At the rev-vdW-DF2 level, the band of the Si-O stretch of OH bonded to Si (mixed with the motion of the slab's own bonds; the lower in wavenumber of 2 such; 2 modes per cell) at the reacting site after the step O-H* + SiMe3(NC4H8) → O-SiMe2(NC4H8)* + CH4 on α-cristobalite SiO2(101) with 4.9 single silanols per nm² (1.6 nm² cell) (remark: not checked against measurements; the product may have lower forms) shows a per-cell infrared absorption intensity for light polarized normal to the surface of 110 km/mol.